Calculated properties

| compound | space group | method | remark | result |
|---|---|---|---|---|
| tetragonal Mo3B2 | P4/mbm | optB88-vdW//rev-vdW-DF2 | not checked against measurements | Gibbs free energy of formation at 200 °C (harmonic approximation) -0.360 eV atom⁻¹; Gibbs free energy of formation at 300 °C (harmonic approximation) -0.362 eV atom⁻¹; Gibbs free energy of formation at 400 °C (harmonic approximation) -0.364 eV atom⁻¹ |
| orthorhombic hafnium diphosphide | Pnma | optB88-vdW//rev-vdW-DF2 | not checked against measurements | ΔGf at T = 200 °C (harmonic, reference states: solid Hf, black P) -0.922 eV atom⁻¹; ΔGf at T = 300 °C (harmonic, reference states: solid Hf, black P) -0.918 eV atom⁻¹; ΔGf at T = 400 °C (harmonic, reference states: solid Hf, black P) -0.913 eV atom⁻¹ |